| compound | system | functional | remark | stable charge with the Fermi level at the VBM of amorphous HfO2 [e] | stable charge with the Fermi level at the CBM of amorphous HfO2 [e] |
|---|---|---|---|---|---|
| an O vacancy with added 2 H near the interface of amorphous HfO2 on amorphous SiO2 | 1.2 Å into the amorphous HfO2 from interface 1 | r2SCAN | one site in one model; shallow levels aren't counted; the passivant doesn't stay bonded at the defect | 4 | 0.00 |